Task: estimate the PET-MAD-S 1.6+D3(BJ) (machine-learned potential) result for 3C-SiC in F-43m.
Answer: energy relative to the R3m structure -2.53 meV/atom